{"formula": "TiPBr", "sg": "P3m1", "case": "Si replacing P (Si_P), 1 in 9", "xc": "LDA", "remark": "doubtful: the moment doesn't fit the electron count, so bands are partly filled on this k-mesh", "total spin magnetic moment of the cell [Bohr magnetons]": 0.852, "max. atomic spin moment ms [Bohr magnetons]": 0.106}
{"formula": "Be₄TeO₇", "sg": "F4̄3m", "case": "neutral Be vacancy (V_Be), 48-atom cell", "xc": "r2SCAN", "total spin magnetic moment of the cell [Bohr magnetons]": 2, "max. atomic spin moment ms [Bohr magnetons]": 0.278}
{"formula": "LuSH", "sg": "P4/nmm", "case": "neutral S vacancy, 24-atom cell", "xc": "r2SCAN", "remark": "doubtful", "total spin magnetic moment of the cell [Bohr magnetons]": 0.148, "max. atomic spin moment ms [Bohr magnetons]": 0.004}
{"formula": "ordered W₀.₅Mo₀.₅O₃", "case": "Nb replacing W (Nb_W) in a sheet, 1 in 4", "xc": "PBE", "remark": "doubtful", "total spin magnetic moment of the cell [Bohr magnetons]": 0.334, "max. atomic spin moment ms [Bohr magnetons]": 0.031}
{"formula": "ordered W₀.₅Mo₀.₅S₂", "case": "In replacing Mo (In_Mo) in a sheet, under +1% of biaxial strain in its plane, 25% In", "xc": "PBEsol", "remark": "doubtful: the moment doesn't fit the electron count, so bands are partly filled on this k-mesh", "total spin magnetic moment of the cell [Bohr magnetons]": 0.604, "max. atomic spin moment ms [Bohr magnetons]": 0.117}
{"formula": "ScZnInO4", "sg": "R3m", "case": "neutral Zn-on-In antisite, 28-atom cell", "xc": "PBE", "remark": "doubtful: a missing or small moment may come from starting with too little spin, or none", "total spin magnetic moment of the cell [Bohr magnetons]": 0.000, "max. atomic spin moment ms [Bohr magnetons]": 0.000}
{"formula": "ferroelectric NbLiO₃", "case": "neutral Li vacancy (V_Li), 40-atom cell", "xc": "r2SCAN", "total spin magnetic moment of the cell [Bohr magnetons]": 1, "max. atomic spin moment ms [Bohr magnetons]": 0.117}
{"formula": "ordered Mg₀.₄Zn₀.₆O", "sg": "R3̄m", "case": "Ag replacing Mg (Ag_Mg), 1 in 8", "xc": "r²SCAN+D3(BJ)", "total spin magnetic moment of the cell [Bohr magnetons]": 1, "max. atomic spin moment ms [Bohr magnetons]": 0.371}
{"formula": "2H-MoS₂", "sg": "P6₃/mmc", "case": "As replacing S (As_S), under +2% of biaxial strain in the (0001) plane, 25% As", "xc": "LDA", "remark": "doubtful", "total spin magnetic moment of the cell [Bohr magnetons]": 0.001, "max. atomic spin moment ms [Bohr magnetons]": 0.001}
{"formula": "ordered NaLiTe₀.₅Se₀.₅", "sg": "R3m", "case": "neutral Na vacancy (V_Na) (next to 6 Li, 3 Se and 1 Te), 24-atom cell", "xc": "PBE+D3(BJ)", "remark": "doubtful", "total spin magnetic moment of the cell [Bohr magnetons]": 0.479, "max. atomic spin moment ms [Bohr magnetons]": 0.096}
{"formula": "ordered Sn₀.₅Si₀.₅O₂", "sg": "Pc", "case": "N replacing O (N_O) (site 3 of 4), 6.25% N", "xc": "PBEsol", "total spin magnetic moment of the cell [Bohr magnetons]": 1, "max. atomic spin moment ms [Bohr magnetons]": 0.568}
{"formula": "ordered Ge₁.₅Sn₁.₅N₄", "sg": "P6̄", "case": "Al replacing Ge (Al_Ge), 1 in 6", "xc": "r2SCAN", "remark": "doubtful", "total spin magnetic moment of the cell [Bohr magnetons]": 0.000, "max. atomic spin moment ms [Bohr magnetons]": 0.000}